formula & space group & theory & magnetization M [Bohr magnetons per atom] \\
\hline
Co2 Cr1 Ge1 & No. 123 & WC & 1.0 \\